Computed values

When Hf3CuBe2Ge3 (P-62m) is calculated with r²SCAN, the phonon-limited resistivity at 300 K along the most conductive direction (r2SCAN) is 17.53 uOhm cm, the r2SCAN electrical resistivity anisotropy ratio (max/min) is 1.68, the phonon contribution to the resistivity at 77 K (Ziman formula, r2SCAN meta-GGA) is 3.30 uOhm cm, the r2SCAN relative temperature coefficient of the electron-phonon resistivity, d(ln ρ)/dT, at 300 K is 0.369 % per K, the Drude scattering time τ at 300 K is 17.1 fs and the unscreened plasma frequency ω$_{p}$ from the r²SCAN functional is 3.75 eV. We ran r²SCAN on ScZrN2 (R-3m) and found that its phonon-limited resistivity at 300 K along the most conductive direction (r2SCAN) is 12.97 uOhm cm, its r2SCAN electrical resistivity anisotropy ratio (max/min) is 1.08, its phonon contribution to the resistivity at 77 K (Ziman formula, r2SCAN meta-GGA) is 0.72 uOhm cm, its r2SCAN relative temperature coefficient of the electron-phonon resistivity, d(ln ρ)/dT, at 300 K is 0.476 % per K, its Drude mean free time of electrons at 300 K from the r2SCAN functional is 8.6 fs and its unscreened plasma frequency ω$_{p}$ from the r²SCAN functional is 6.55 eV. We ran r²SCAN on HgTi$_{5}$B$_{8}$ (No. 47) and found that its phonon-limited resistivity at 300 K along the most conductive direction (r2SCAN) is 20.19 uOhm cm. We ran r²SCAN on ScZr2N3 (P-3m1) and found that its phonon-limited resistivity at 300 K along the most conductive direction (r2SCAN) is 15.53 uOhm cm, its r2SCAN electrical resistivity anisotropy ratio (max/min) is 1.37, its electron-phonon resistivity at 77 K in the Ziman approximation is 1.28 uOhm cm, its r2SCAN relative temperature coefficient of the electron-phonon resistivity, d(ln ρ)/dT, at 300 K is 0.446 % per K, its Drude mean free time of electrons at 300 K from the r2SCAN functional is 6.6 fs and its unscreened plasma frequency ω$_{p}$ from the r²SCAN functional is 6.61 eV.